Fe3Al2 [Fdd2], (010) surface, 9.2 Å film | hybrid DFT (HSE06) | computed band gap Eg 0.00 eV
Ba1 Cu2 Sb2 [P4/nmm, #129], (100) surface, thickness t = 6.9 Å | DFT (r2SCAN) | computed band gap Eg 0.00 eV
Bi1 N1 Sr2 Zn1 [P2_1/m, #11], (010) surface, thickness t = 6.3 Å | HISS | computed band gap Eg 1.33 eV
Au1 Mg6 Zn1 [I4/mmm, #139], (100) surface, thickness t = 11.4 Å | hybrid DFT (HSE06) | computed band gap Eg 0.00 eV
Pt4Cu5Ge [P-1] | r2SCAN+rVV10+SOC | computed band gap Eg 0.00 eV
Sr2Bi2O2Se3 [C2/m], (010) surface, 8.1 Å film | hybrid DFT (HSE06) | computed band gap Eg 2.27 eV
ZrTaSnSe6 [Cm], sheet, 1 layer | rVV10 | computed band gap Eg 0.00 eV
Mn4AuC2As [P-6m2], (11-20) surface, 4.4 Å film | r2SCAN+rVV10 | computed band gap Eg 0.00 eV
Cs4 O4 Rh1 [C2/m, #12] | TASK | computed band gap Eg 1.07 eV
Ni2 Si4 Ti3 [C2/m, #12] | hybrid DFT (HSE06) | computed band gap Eg 0.00 eV
Ta5Nb4Pt [P4/mmm], (101) surface, 9.6 Å film | DFT (r2SCAN) | computed band gap Eg 0.00 eV
Ir1 O1 Ti3 [Cmcm, #63], (110) surface, thickness t = 5.7 Å | hybrid DFT (HSE06) | computed band gap Eg 0.00 eV